Calculated properties

| Compound | Case | Functional | Remark | log10(k∞,max/s⁻¹) at 200 °C | log10(k∞,max/s⁻¹) at 300 °C | log10(k∞,max/s⁻¹) at 400 °C |
|---|---|---|---|---|---|---|
| gas-phase reaction [AlCl2(OAc)]2 → 2 AlCl2(OAc) | - | a collision-limit estimate on r²SCAN-D4//PBE0-D3(BJ) | not checked against measurements | 2.6 | 5.5 | 7.6 |
| gas-phase reaction [Mg(Me-amd)2]2 → 2 Mg(Me-amd)2 | Me-amd: N,N'-dimethylacetamidinato | a collision-limit estimate on ωB97M(2)//PBE0-D3(BJ) | not checked against measurements | 5.0 | 7.5 | 9.3 |
| gas-phase reaction WOF4(NH3) → WOF4 + NH3 | - | a collision-limit estimate on ωB97M(2)//PBE0-D3(BJ) | not checked against measurements | 5.2 | 7.2 | 8.6 |
| the gas-phase reaction Mg(OAc)2 → Mg(OAc) + OAc | - | a collision-limit estimate on CCSD(T)//PBE0-D3(BJ) | not checked against measurements; the program warned about an electronic state | -41.0 | -30.4 | -23.0 |